PBE+D3(BJ) gives bismuth selenoiodide (Pnma) (+0.8% uniaxial strain along [010]) a longest center-to-vertex distance in the Bi coordination polyhedron of 2.867 Å and an average lateral strain of -0.265 %.
DFT-PBEsol gives Bi2AuCuS4 (Pm) (+1.5% biaxial strain in the (001) plane) a longest center-to-vertex distance in the Bi coordination polyhedron of 3.394 Å and a relative change in the (001) interplanar spacing of -1.651 %.
PBE+D3(BJ) predicts that BiAsSb6Se12 (Pm) (-1% biaxial strain in the (001) plane) has a longest center-to-vertex distance in the Bi coordination polyhedron of 2.967 Å and a relative change in the (001) interplanar spacing of 1.079 %.
DFT-PBE predicts that CuBiS2 (Pnma) (+3% uniaxial strain along [100]) has a longest center-to-vertex distance in the Bi coordination polyhedron of 2.715 Å and an average lateral strain of -0.752 %.
PBE+D3(BJ) predicts that BiInTa2Se8 (P2) (at 1.5 GPa) has a longest center-to-vertex distance in the Bi coordination polyhedron of 2.906 Å and a volumetric strain of -3.765 %.
DFT-PBE predicts that Cu2BiSbS4 (P2_1/m) (+1.2% uniaxial strain along [010]) has a longest center-to-vertex distance in the Bi coordination polyhedron of 2.693 Å and an average lateral strain of -0.373 %.
r2SCAN+D3(BJ) gives Hg3Bi2S2Cl8 (C2/m) (-2% biaxial strain in the (001) plane) a longest center-to-vertex distance in the Bi coordination polyhedron of 3.063 Å and a relative change in the (001) interplanar spacing of 2.191 %.
rev-vdW-DF2 gives Pb2BiTaO6 (Pmm2) a longest center-to-vertex distance in the Bi coordination polyhedron of 2.361 Å.
DFT-r2SCAN predicts that LiBiI4 (Imma) (-0.5% biaxial strain in the (001) plane) has a longest center-to-vertex distance in the Bi coordination polyhedron of 3.118 Å and a relative change in the (001) interplanar spacing of 0.463 %.
DFT-PBE predicts that ordered Ta0.25Nb0.75Bi (Pmm2) has a longest center-to-vertex distance in the Bi coordination polyhedron of 2.898 Å.
PBE+D3(BJ) gives β-bismuth monoiodide (+3% biaxial strain in the (001) plane) a longest center-to-vertex distance in the Bi coordination polyhedron of 3.147 Å and a relative change in the (001) interplanar spacing of -1.972 %.
DFT-PBEsol gives Bi4PO4I (C2/m) (+2% biaxial strain in the (010) plane) a longest center-to-vertex distance in the Bi coordination polyhedron of 2.438 Å and a relative change in the (010) interplanar spacing of -1.167 %.
DFT-PBE predicts that GeBiSbTe4 (P2) (+2.4% biaxial strain in the (001) plane) has a longest center-to-vertex distance in the Bi coordination polyhedron of 3.537 Å and a relative change in the (001) interplanar spacing of -2.070 %.
DFT-PBE gives NaP2BiSe6 (P21) (-0.5% biaxial strain in the (001) plane) a longest center-to-vertex distance in the Bi coordination polyhedron of 3.177 Å and a relative change in the (001) interplanar spacing of 0.472 %.
DFT-PBE predicts that CaBiI (Fmmm) (at 4 GPa) has a longest center-to-vertex distance in the Bi coordination polyhedron of 3.103 Å and a volumetric strain of -11.17 %.
DFT-PBE predicts that Ni3Bi4 (C2/m) (+3% biaxial strain in the (001) plane) (remark: doubtful) has a longest center-to-vertex distance in the Bi coordination polyhedron of 2.907 Å.